{"compound": "regular Si atom (as a self-trapping site) near the interface of HfO2/nitrided SiO2 on Si(001)", "system": "2.9 Å into the amorphous SiO2 from interface 3, the second interface of SiO2 with HfO2, at a site bonded to 4 O, Fermi level at the VBM of Si", "method": "HISS", "remark": "one site in one model; not checked against measurements", "formation energy referenced to the neutral as-built site, charge state 0 [eV]": 0.00}